[rev-vdW-DF2] RuCl2(CO)2 adsorbed on Ru(0001): shortest Ru-Ru bond length at the adsorbate/surface interface = 2.43 angstrom, d(C_ads–Ru_surf), shortest = 2.05 angstrom, d(Cl_ads–Ru_surf), shortest = 2.50 angstrom, r(Ru–C) within the adsorbate = 2.01 angstrom, r(C–O) within the adsorbate = 1.18 angstrom, r(Ru–Cl) within the adsorbate = 2.63 angstrom